First-principles data

compound  symmetry  system  method  result
LaTaO2S2  R-3m, #166  -  PBEsol  mass density 7.383 g/cm^3; average nearest-neighbor distance ⟨dNN⟩ 2.282 angstrom; length of lattice vector a 4.450 angstrom; lattice parameter c 16.37 angstrom; mean bond length between the La site and its 8 nearest neighbours 2.748 angstrom
Ba2BiTaO6  P4/mmm, #123  -  r²SCAN  mass density 7.956 g/cm^3; average nearest-neighbor distance ⟨dNN⟩ 2.255 angstrom; length of lattice vector a 4.289 angstrom; lattice parameter c 8.629 angstrom; mean bond length between the Bi site and its 6 nearest neighbours 2.227 angstrom
BaCo2As2  I4/mmm, #139  under 20 GPa pressure  PBEsol  mass density 8.479 g/cm^3; average nearest-neighbor distance ⟨dNN⟩ 2.403 angstrom; mean bond length between the Co site and its 4 nearest neighbours 2.233 angstrom
MgCuO2  R-3m, #166  -  PBE  mass density 5.125 g/cm^3; average nearest-neighbor distance ⟨dNN⟩ 2.121 angstrom; length of lattice vector a 3.033 angstrom; lattice parameter c 14.62 angstrom; mean bond length between the Cu site and its 6 nearest neighbours 2.159 angstrom